According to transition-state theory on HSE06-D3(BJ)//r2SCAN+rVV10, the reaction MoH2(C5H5)* + H2 → MoH3* + CpH on methylated amorphous SiO2 (a model of SiOCH), with 2.8 Si-CH3 and 1.4 OH per nm², carrying the product of O-H* + MoCp2H2 → O-MoH2(C5H5)* + CpH (in-plane cell area 1.45 nm², pressure of the gas 10 Pa) (remark: not checked against measurements; a higher saddle may lie on the way; an unconfirmed saddle; one patch of a glass that a learned potential made; the slab may have a lower form) has an Arrhenius Ea of the reaction from the adsorbed state at 250 °C of 0.84 eV, a lg(k/s⁻¹) for the reaction starting from the adsorbed state, 250 °C of 4.5 and a log10 of the reaction probability per surface collision at 250 °C of -24.5.